crystal  system  functional  remark  energy of the initial state relative to the neutral dangling bond alone, H2 in the gas and a hole at the valence edge of monolayer MoS2 [eV]
near-interface O dangling bond back-bonded to two Hf for amorphous HfO₂ on monolayer MoS₂  1.4 Å into the amorphous HfO2 from interface 2, total charge +1, reaction: O-H + H on an anion → bare O + H2  r2SCAN+rVV10  one path at one site in one model; not checked against measurements  -4.95